With r2SCAN, we obtain for LaIr<sub>3</sub>B<sub>2</sub>(10-10) [#191] (terminated by a half layer of LaIr over B) a directionally averaged tensile surface stress of 2.2 N/m.

With r2SCAN, we obtain for LaAgAs<sub>2</sub>(0 1 0) [#57] (terminated by La over La and 2 As and, on the other side, terminated by 4 As over La) an average surface formation energy of 1.27 J/m² and a mean tensile surface stress averaged over in-plane directions of -0.8 N/m.

With r2SCAN, we obtain for the (10-10) surface of Mg4CdS5 [P3m1] (ending in Mg3Cd2S5 over Mg5S5, from the bulk band edges) an ionization potential (IP) of 6.26 eV.

Calculations on F on O's site next to La on Al's site in alpha-Al2O3 [R-3c] with HSE06 (remark: some electrons of F_O–La_Al(-2) may be the host's own) yield a binding energy E<sub>b</sub> for E<sub>F</sub> at the CBM (> 0 is attractive) of 2.23 eV.

Calculations on the (10-10) surface of GdB2 [P6/mmm] (ending in half a plane of Gd over B) with r2SCAN yield a surface energy γ of 2.06 J/m².

Calculations on La<sub>6</sub>WO<sub>12</sub>(11-20) [#148] (terminated by La over O) with r2SCAN yield a surface energy γ of 0.96 J/m².

With r2SCAN, we obtain for the (010) surface of LaCoZn2 [Cmcm] (ending in La over 2 Zn) a shift of the outer La atoms toward the vacuum, relative to the slab midplane of -0.18 Å.

Calculations on Zr(C<sub>2</sub>O<sub>4</sub>)(OH)<sub>2</sub>(1 1 -1) [#15] (terminated by H over O, from the bulk band edges) with r2SCAN yield an ionization potential (IP) of 7.40 eV.

Calculations on the (100) surface of Bi5Zr2O12 [C2/m] (ending in Bi over Bi and 2 O) with r2SCAN yield a shift of the outer Bi atoms toward the vacuum, relative to the slab midplane of -0.50 Å.

Calculations on Y<sub>2</sub>CoRu<sub>3</sub>(0001) [#166] (terminated by Co over Y and, on the other side, terminated by Y over 3 Ru) with r2SCAN yield an average surface formation energy of 1.87 J/m² and a mean tensile surface stress averaged over in-plane directions of 2.6 N/m.

With PBE0, we obtain for a defect pair of carbon substituting for nitrogen and a vacant boron site in c-boron nitride (remark: C_N–v_B can rearrange into a lower defect) a binding energy E<sub>b</sub> for (C<sub>N</sub>–Vac<sub>B</sub>)<sup>0</sup> from C<sub>N</sub><sup>0</sup> + Vac<sub>B</sub><sup>0</sup> (> 0 is attractive) of 2.14 eV, a binding energy E<sub>b</sub> for (C<sub>N</sub>–Vac<sub>B</sub>)<sup>-1</sup> from C<sub>N</sub><sup>-1</sup> + Vac<sub>B</sub><sup>0</sup> (> 0 is attractive) of 1.06 eV and a binding energy E<sub>b</sub> for (C<sub>N</sub>–Vac<sub>B</sub>)<sup>-2</sup> from C<sub>N</sub><sup>-1</sup> + Vac<sub>B</sub><sup>-1</sup> (> 0 is attractive) of 0.62 eV.

Calculations on a neutral Ni vacancy in Ba2NiSi3 [P-62m] (site 1a at 0 0 0, Ni-rich) with r2SCAN yield an unrelaxed E<sub>form</sub> of 1.80 eV and a total magnetic moment change ΔM of 0.0 μ_B.

Calculations on a defect pair of aluminum substituting for zinc and sodium substituting for zinc in wurtzite zinc oxide with HSE06 (remark: a level of Na_Zn may be missing) yield a binding energy E<sub>b</sub> for (Al<sub>Zn</sub>–Na<sub>Zn</sub>)<sup>0</sup> from Al<sub>Zn</sub><sup>+1</sup> + Na<sub>Zn</sub><sup>-1</sup> (> 0 is attractive) of 0.60 eV.

With r2SCAN with HSE06 band edges, we obtain for arsenic substituting for sulfur in BiRhS [#198] (in the growth that favours it most) an E<sub>form</sub> (E<sub>F</sub> at midgap) of 0.77 eV.

With HSE06, we obtain for lanthanum substituting for barium in Ba<sub>3</sub>CaSi<sub>2</sub> [#72] (site 4a at 0 0 0.25) (remark: further charges may be stable) a (0/+1) thermodynamic transition level above the valence band edge of 0.34 eV and a (0/+1) thermodynamic transition level below the conduction band edge of 0.00 eV.

Calculations on a silicon-on-zirconium antisite in baghdadite (Ca<sub>3</sub>ZrSi<sub>2</sub>O<sub>9</sub>) (in the growth that favours it most) with r2SCAN with HSE06 band edges (remark: further charges may be stable) yield an E<sub>form</sub> (E<sub>F</sub> at midgap) of 2.20 eV.